Computed values

## SnGeTe2 in Pm
PET-OMAD-S (machine-learned potential) results
formation energy referenced to the R3m phases of GeTe and SnTe: 22.43 meV per atom